α-cristobalite SiO2(101) with single silanols (one OH per surface Si) at 4.9 per nm², reaction O-H* + Hf(MeCp)2Me(OMe) → O-Hf(MeCp)2(OMe)* + CH4 (first ligand exchange), 1.63 nm² cell / HSE06-D3(BJ)//r²SCAN+rVV10 (remark: not checked against measurements) / adsorption energy before reaction (negative if bound): -1.29 eV / reaction energy (from the separated reactants to the separated products): -2.63 eV / reaction energy (from the separated reactants to the separated products, at the best site found): -2.69 eV / reaction energy (from the separated reactants to the adsorbed products, before desorption): -2.66 eV / desorption energy of the gaseous product: 0.03 eV
clean 2×1-reconstructed Si(001) surface with one P impurity just beneath the reaction site, reaction SiH2Cl2(g) → SiHCl2* + H* (dissociative adsorption) at the two atoms of one dimer (bare Si and bare Si), 2.36 nm² cell / rev-vdW-DF2//r²SCAN+rVV10 (remark: not checked against measurements) / adsorption energy before reaction (negative if bound): -0.35 eV / reaction energy (from the separated reactants to the product): -2.16 eV